Simulation summary

## MgLa3N [Pmmm], -1% biaxial strain in the (010) plane
HSE12s results
density of states within about 0.2 eV of the Fermi level: 0.867 states/eV per atom
energy relative to the unstrained cell: 1.384 meV/atom
mean in-plane stress, positive in tension: -0.751 GPa

## InGa3Tl4Se8 [P3m1]
r²SCAN+D4 results
remark: doubtful: it includes the strain energy of another functional's geometry
energy of formation: -0.42 eV/atom